| Crystal | Symmetry | Case | Functional | Remark | Result |
|---|---|---|---|---|---|
| non-crystalline In–Ga–Zn oxide with [In]:[Ga]:[Zn] = 3:1:2 | - | O atom (bonded to 3 In and 1 Zn at 1.98 to 2.17 Å), undefected host, quenched structure no. 5 | r2SCAN with semicore states | such values missed their lab check; a learned potential made the glass | quadrupole coupling C_Q of ¹⁷O 1.12 MHz |
| interstitial Rh solute atom in hydrogen-containing amorphous silicon nitride (SiN:H, 20% H) | - | ground-state site in each structural model, averaged over models | r2SCAN+rVV10 on r2SCAN geometries | not checked against measurements; the glass is a bond-switching model; the guest binds to a flaw of the glass in some cells | transition level above valence band (+2/+1) 0.13 eV |
| an isolated pair of neutral Al and Re atoms | - | lowest electronic state found, spin-unrestricted | scalar-relativistic MP2 | unlike r2SCAN's | net number of unpaired spins (0.9 Å apart) 2 |
| ZrN | Fm-3m | Ag on N's site, rich limits set by the pure elements or spontaneous vacancies, ignoring other compounds | optB86b-vdW on r2SCAN geometries | not checked against measurements | solution energy (Zr-rich, Ag from bulk Ag) 4.57 eV; solution energy (N-rich, Ag from bulk Ag) 7.39 eV |